Simulation summary

According to r2SCAN, Cu7Cd6 (I-43m) has a magnetic moment of 0.00 μB/atom. At the Boltzmann equation in the hybrid HSE06 level, orthorhombic CsCuO (#63) (temperature: 300) shows a mean width of the phonons, as a share of their frequency, at 300 K by the Boltzmann equation in HSE06 of 9.49 %. According to r2SCAN, monoclinic Cu₂GeS₃ (#9) has a lattice thermal conductivity along a at 300 K by the Boltzmann equation in r2SCAN of 6.18 W/(m K), a lattice thermal conductivity along b at 300 K by the Boltzmann equation in r2SCAN of 5.95 W/(m K), a lattice thermal conductivity along c at 300 K by the Boltzmann equation in r2SCAN of 6.14 W/(m K), a free path beyond which half of the heat is carried at 300 K by the Boltzmann equation in r2SCAN of 136.5 nm, a mean lattice thermal conductivity with one isotope of each element at 300 K by the Boltzmann equation in r2SCAN of 6.05 W/(m K) and a share of the heat-carrying phonons' scattering that is by four-phonon collisions at 300 K by the Boltzmann equation in r2SCAN of 13.0 %. When it is measured, the thermal conductivity is 1.2 W/(m K) (polycrystal, 298 K). At the r2SCAN level, trigonal Mg₁₅Ti₂O₁₄NF₄ (#164) shows a resistivity times mean free path of 74.8 10⁻¹⁶ Ω m², a resistivity times mean free path, along the best axis of 49.9 10⁻¹⁶ Ω m² and a spin polarisation of the current, negative for the minority spin of 0.00 %.